Calculated properties

Calculations on LaMg<sub>8</sub> (I4/mmm) with optB88-vdW yield a calculated VBM–CBM gap of 0.00 eV.